Computed values

P63/mmc NiAs(10-10) on Ia-3 In2O3(110) was studied in r²SCAN+rVV10 with HSE06 band edges (remark: this method failed a lab check: a barrier's change between two metals on one substrate), where its barrier height ΦBn equals -0.39 eV and its barrier height ΦBp equals 2.99 eV. a HfH2(112)/Co2MnSi(110) junction was studied in r²SCAN+rVV10, where its separation work equals 2.79 J m⁻², its minimum atom–atom distance between film and substrate equals 1.98 Å and its V_CPD equals -1.47 eV. Lu on a ZnS(110) substrate was studied in r²SCAN with HSE06 band edges (remark: this method failed a lab check: a barrier's change between two contacts on one III–V crystal; this method failed a lab check: a barrier's change between two nitrides or other such compounds on Si or Ge), where its barrier height ΦBn equals 0.56 eV and its barrier height ΦBp equals 2.80 eV. the Nb(110)–1L InSe interface was studied in r²SCAN+rVV10 with HSE06 band edges (remark: the sheet didn't stay whole; this method failed a lab check: a barrier's change between two contacts, against spectra), where its barrier height ΦBn equals 0.955 eV and its barrier height ΦBp equals 1.457 eV. Within r²SCAN, Mo3Si on an InAlAs2(110) substrate is found to have an areal energy density of the interface of 1.66 J m⁻². Within r²SCAN+rVV10, a MnIr(110)/ScSb(100) junction is found to have a separation work of 2.81 J m⁻², a minimum atom–atom distance between film and substrate of 2.61 Å and a V_CPD of 0.56 eV. Within r²SCAN+rVV10, a LaOF(100)/Ni(110) junction (remark: an idealized interface; this method failed its lab check) is found to have an inverse interface capacitance (electronic response only) of -0.2 m²/F and an additional equivalent oxide thickness (EOT) with clamped ions of -0.1 Å. an ErAs(100)/SiC(110) [F-43m] junction was studied in r²SCAN+rVV10, where its minimum atom–atom distance between film and substrate equals 2.05 Å and its interfacial dipole shift equals -1.00 eV.